First-principles data

Task: estimate the DFT (PBEsol) result for LiYS2 (P-3m1).
Answer: volume per atom 20.0 Å³ per atom

Task: estimate the evGW0@r²SCAN result for Mg2GeO4 (I-42m).
Answer: calculated band gap 6.70 eV
Experimentally, Mg2GeO4 (spinel, Fd-3m) has an optical gap of 5.1 eV (film, spectroscopic ellipsometry).

Task: estimate the hybrid DFT (HSE06) result for Cd3Hg3Se2Te4 (Cm) (-1.2% uniaxial strain along [010]).
Answer: calculated band gap 0.59 eV

Task: estimate the DFT (PBEsol) result for AlGaSSe2 (Cc).
Answer: hole eff. mass (directional harmonic avg.) 0.434 m_0, Hill shear modulus 11.87 GPa, Young's modulus (Voigt–Reuss–Hill average) 31.12 GPa, maximum phonon frequency at Γ (simulation cell) 476.6 cm-1, E_mix (ref. Ga2SSe2 and Al2SSe2, both I41md) 2.650 meV/atom and Hill-averaged Poisson ratio 0.311

Q: What does DFT (PBEsol) give for CsZnSbBr6 (P312)?
A: The incompressibility is 14 GPa.

Q: What does DFT (r2SCAN) give for YAg2Si2 (Fmmm)?
A: The lattice constant a is 5.844 Å, the lattice parameter b is 5.855 Å, the c is 10.74 Å, the density is 6.520 g/cc, the average nearest-neighbor distance is 2.573 Å and the average distance d_avg from Si to the 5 nearest atoms is 2.521 Å.

Q: What does DFT (PBEsol) give for LiTaIrAl (F-43m)?
A: The hole eff. mass (directional harmonic avg.) is 0.272 m_0, the Hill shear modulus is 106.5 GPa, the Young's modulus (Voigt–Reuss–Hill average) is 269.5 GPa, the C11 is 280.7 GPa and the C12 is 147.2 GPa.

Task: estimate the HISS result for InGaAsP (P-4m2) (ε_[001] = +0.75%, uniaxial).
Answer: calculated E_g (direct) 1.638 eV, E_strain 0.357 meV/atom and axial stress under uniaxial loading (tensile positive) 0.645 GPa

Task: estimate the r²SCAN+SOC result for CoAlGe (P4/nmm) (+2% biaxial strain parallel to (110), zero out-of-plane strain).
Answer: D(E) averaged from about 0.2 eV below to about 0.2 eV above E_F 0.336 states/eV per atom, largest on-site spin moment 0.692 Bohr magnetons and largest magnitude of the atomic orbital moment μ_L 0.027 Bohr magnetons

Q: What does DFT (r2SCAN) give for MnSiO3 (R-3) (on the lattice of MnGeO3) (remark: without LO-TO splitting)?
A: The highest optical phonon frequency at Γ is 725 cm-1.

Q: What does DFT (LDA) give for Ge4PbC3 (P3m1) (remark: doubtful: it includes the strain energy of another functional's geometry)?
A: The enthalpy of formation is 0.85 eV per atom.

Q: What does r²SCAN+D3(BJ)-ATM give for BaCaOS (P63mc)?
A: The volume per atom is 25.7 Å³ per atom.

Task: estimate the DFT (PBEsol) result for InAl4SbAs4 (R3m) (+1% biaxial strain parallel to (11-20), zero out-of-plane strain) (remark: without LO-TO splitting).
Answer: highest optical phonon frequency at Γ 363 cm-1

Q: What does DFT (r2SCAN) give for LaV2Si2C (P4/mmm)?
A: The calculated band gap is 0.00 eV.

Task: estimate the SevenNet-0+D3(BJ) (machine-learned potential) result for Cs2TeCl4I2 (I4/m) (remark: doubtful: it relaxed to a cell whose proportions differ from the given one's by over 8%).
Answer: enthalpy of formation -1.40 eV per atom

Q: What does DFT (PBEsol) give for Cs2InCl5 (I4mm) (remark: doubtful)?
A: The hole eff. mass (directional harmonic avg.) is 2.731 m_0.